Calculated properties

r²SCAN predicts that Y solute atom at the [1$\bar{1}$0]-axis Σ3 symmetric tilt CSL boundary on the (112) plane of bcc Mo (optimal segregation site, A = 0.73 nm² per solute atom) has a minimum Y-Mo distance from the solute of 2.84 Å, a Bader charge of solute Y of 1.28 e and a Voronoi volume V$_V$ of solute Y of 17.6 Å3.